hydroxylated m-HfO2(-111) slab with 2.3 singly coordinated and 2.3 bridge-bonded OH groups per nm² of surface, Ni atom (in C3NiO3; bonded to 3 C, and to O of the surface) of the adsorbed product of the step Ni(CO)4 → Ni(CO)3* + CO, 0.76 nm⁻² coverage by r2SCAN+rVV10 (remark: the product may have lower forms) => shortest Ni–C bond length 1.76 Å, longest Ni-C bond distance 1.79 Å, adsorbate–surface Ni–O bond length 2.02 Å, vertical distance above the highest heavy atom of the adsorbate-free surface 0.8 Å